Simulation summary

We ran DFT-PBEsol on thortveitite-type Sc2Si2O7 (biaxially strained by -2% in the (001) plane) and found that its CBM effective mass is 1.94 m_0.
When IrVSi2 (Pmc21, No. 26) (biaxially strained by -2% in the (001) plane) is calculated with DFT-r2SCAN, the calculated band gap Eg is 0.0 eV.
We ran SevenNet-l3i5+D3(BJ) (machine-learned potential) on Al2LuScO6 (I-42m, No. 121) and found that its ΔHf is -3.3 eV atom⁻¹.
When stannite ZnCu2GeTe4 (biaxially strained by -1% in the (100) plane) is calculated with PBE+D3(BJ), the calculated band gap Eg is 0.0 eV.
As measured, InAs (F-43m) has a Knoop hardness of 374 kgf/mm² (zincblende, 300 K), a longitudinal speed of sound of 4.35 km/s, a transverse speed of sound of 2.35 km/s and a Debye temperature of 250 K. When zinc-blende InAs (F-43m) is calculated with GFN1-xTB (tight binding), the empirical Vickers hardness estimate is 2.091 GPa, the longitudinal sound speed in the polycrystalline material is 3.548 km/s, the transverse sound velocity vt of the polycrystalline aggregate is 1.573 km/s and the θD from the mean sound velocity is 173.8 K.
We ran SevenNet-l3i5 (machine-learned potential) on B1 ZnO (biaxially strained by -3% in the (110) plane) and found that its E_strained − E_unstrained is 15.68 meV atom⁻¹ and its mean biaxial stress (tension positive) is -8.285 GPa.
When antifluorite Na2S (Fm-3m) is calculated with DFT (LDA), the calculated lowest direct band-gap energy E_dir is 2.219 eV.
We ran revPBE+D3(BJ) on GaB3N3P (Pmm2) and found that its calculated lowest direct band-gap energy E_dir is 1.591 eV.